{"formula": "Tl3PO4", "sg": "P6_3", "observed": "a = 8.355, c = 5.112 Å (hexagonal)", "xc": "r2SCAN", "lattice parameter a [Å]": 8.527, "length of lattice vector c [Å]": 5.088, "crystallographic density Dx [g/cm³]": 7.340, "average nearest-neighbour interatomic distance [Å]": 1.913, "average nearest-neighbor distance around P (CN = 4) [Å]": 1.550}
{"formula": "Y2PdCd", "sg": "P4/mmm", "xc": "BEEF-vdW", "cell volume per atom [A^3/atom]": 24.3}
{"formula": "KVBr5Cl", "sg": "Imm2", "xc": "LDA", "harmonic mean of the directional hole effective masses [m0]": 1.043, "max. Γ phonon freq. (computed cell) [cm⁻¹]": 347.2}
{"formula": "ordered CoNiGe0.5Si0.5", "sg": "P4mm", "xc": "AM05", "magnetic moment per atom [μB/atom]": 0.07}